First-principles data

With PBE+D3(BJ), we obtain for trigonal PdTeSe (P3m1, trigonal) (+1% (11$\bar{2}$0) biaxial strain) a lattice parameter a of 3.932 angstrom, a cell parameter along the c axis of 14.71 angstrom, a crystallographic density D$_x$ of 7.993 g/cm³, an average nearest-neighbor distance of 2.610 angstrom, a minimum first-shell coordination distance d$_{min}$ of Te of 2.652 angstrom and a longest Te bond length in the first coordination shell of 2.664 angstrom. With GFN1-xTB (tight binding), we obtain for rhombohedral In$_4$P$_2$AsN (R3m, rhombohedral) a minimum optical phonon frequency ω$_{min}$ at the Γ point (imaginary modes negative) of 20.23 cm^-1. With MACE-MPA-0 (machine-learned potential), we obtain for orthorhombic Ge$_2$BiSb$_3$Te$_8$ (C222, orthorhombic) an E$_{form}$ of -0.1 eV per atom. With SCAN, we obtain for orthorhombic TiVGe$_4$ (F222, orthorhombic) an electronic density of states near the Fermi level (within about 0.2 eV) of 0.432 states/eV per atom.